DFT results

Within DFT (PBEsol), alpha-ThSi2 (110) is found to have a surface energy of 1.15 J/m2.
PtSeS (01-13) (P3m1) was studied in r2SCAN+D4 (remark: may be polar), where its surface energy equals 0.64 J/m2.
Within r2SCAN+D4, AsS (021) (Pbcn) (remark: may be polar) is found to have a surface energy of 0.33 J/m2.
Cd5Bi3O12 (01-12) (R-3) was studied in DFT (r2SCAN), where its surface energy equals 0.69 J/m2.
Within DFT (r2SCAN), IrMg2O4 (001) (C2221) is found to have a surface energy of 1.49 J/m2.
Within DFT (r2SCAN), the (11-1) surface of CdAu4Ge2S7 (Cc) (remark: may be polar) is found to have a surface energy of 0.20 J/m2.
HgMg2S3 (132) (Fdd2) was studied in DFT (r2SCAN), where its surface energy equals 0.53 J/m2.
Ga2Zr2Sc (111) (P4/mbm) was studied in DFT (r2SCAN), where its surface energy equals 1.77 J/m2.
Within DFT (r2SCAN), WTa5 (101) (C2/m) is found to have a surface energy of 2.72 J/m2.
V23ZrSc4Ge24 (001) (C2) was studied in DFT (r2SCAN), where its surface energy equals 1.74 J/m2.
Within DFT (r2SCAN), the (100) surface of Ca2V2O7 (P-1) is found to have a surface energy of 0.53 J/m2.
Within DFT (r2SCAN), Zr3Te2 (001) (I4/mmm) is found to have a surface energy of 0.07 J/m2.
BiIn2 (21-30) (P63/mmc) was studied in DFT (PBEsol), where its surface energy equals 0.41 J/m2.
Within DFT (LDA), NbHfB2 (013) (Amm2) is found to have a surface energy of 3.26 J/m2.
The (001) surface of Y3Cu5 (Cmcm) was studied in DFT (r2SCAN), where its surface energy equals 1.24 J/m2.
Within DFT (PBEsol), ordered Hf0.5Zr0.5C (001) (P4/mmm) is found to have a surface energy of 1.89 J/m2.